InAlAsBi (Pmm2), shear strain of +2.4% between the [010] and [001] directions
functional: MACE-MPA-0+D3(BJ) (machine-learned potential)
total energy per atom referenced to zero strain: 1.112 meV per atom
τ$_{shear}$: 0.490 GPa

La2Ni2In (P4/mbm), +3% shear strain between [110] and [001]
functional: MACE-MPA-0 (machine-learned potential)
total energy per atom referenced to zero strain: 2.220 meV per atom
τ$_{shear}$: 1.040 GPa

Zr$_2$CN (P4/mmm), -1.5% [001] uniaxial strain
functional: MACE-MPA-0 (machine-learned potential)
total energy per atom referenced to zero strain: 4.391 meV per atom
uniaxial stress σ (positive in tension): -7.569 GPa

PbSn$_4$SeTe$_4$ (I4/mmm), ε$_{biax}$ = +2% in the (001) plane, all other strains zero
functional: DFT-PBEsol
total energy per atom referenced to zero strain: 9.584 meV per atom
average in-plane stress (σ$_{xx}$ + σ$_{yy}$)/2 (tensile > 0): 2.397 GPa

GaP (R$\bar{3}$m), (10$\bar{1}$0) biaxial strain, ε = -0.8%
functional: GFN1-xTB (tight binding)
total energy per atom referenced to zero strain: 1.207 meV per atom
average in-plane stress (σ$_{xx}$ + σ$_{yy}$)/2 (tensile > 0): -1.047 GPa

Li$_{16}$Nb$_2$N$_8$O (R$\bar{3}$), ε$_{biax}$ = +1.5% in the (11$\bar{2}$0) plane, all other strains zero
functional: PET-OMat-S (machine-learned potential)
total energy per atom referenced to zero strain: 2.603 meV per atom
average in-plane stress (σ$_{xx}$ + σ$_{yy}$)/2 (tensile > 0): 2.734 GPa

Cd$_5$S$_3$Se$_2$ (Cm), (001) biaxial strain, ε = +3%
functional: PET-OMAD-S (machine-learned potential)
total energy per atom referenced to zero strain: 8.351 meV per atom
average in-plane stress (σ$_{xx}$ + σ$_{yy}$)/2 (tensile > 0): 1.753 GPa

wurtzite HgTe, ε$_{biax}$ = +1.5% in the (11$\bar{2}$0) plane, all other strains zero
functional: DFT (LDA)
total energy per atom referenced to zero strain: 4.660 meV per atom
average in-plane stress (σ$_{xx}$ + σ$_{yy}$)/2 (tensile > 0): 1.459 GPa

Se (P3121), +3% biaxial strain in the (0001) plane
functional: PBE+D3(BJ)
total energy per atom referenced to zero strain: 3.421 meV per atom
average in-plane stress (σ$_{xx}$ + σ$_{yy}$)/2 (tensile > 0): 0.772 GPa

β-ZrMo$_2$O$_8$, -2% [100] uniaxial strain
functional: DFT-PBE
total energy per atom referenced to zero strain: 1.287 meV per atom
uniaxial stress σ (positive in tension): -1.523 GPa

BaLiTeF (P4/nmm), (110) biaxial strain, ε = -2.4%
functional: PET-MAD-S 1.6 (machine-learned potential)
total energy per atom referenced to zero strain: 5.924 meV per atom
average in-plane stress (σ$_{xx}$ + σ$_{yy}$)/2 (tensile > 0): -1.657 GPa

15R-ZnS, -1% [1$\bar{1}$00] uniaxial strain
functional: SevenNet-0 (machine-learned potential)
total energy per atom referenced to zero strain: 0.544 meV per atom
uniaxial stress σ (positive in tension): -0.851 GPa